| Crystal | Space group | System | Method | Work function Φ [eV] |
|---|---|---|---|---|
| intermetallic BaAg5Zn2 | Immm, #71 | (010)-oriented surface, 11.4 Å slab | BLYP | 2.87 |
| Ta3Ru4Al | P4/mmm | (110) surface, 4.3 Å film | PBEsol | 4.58 |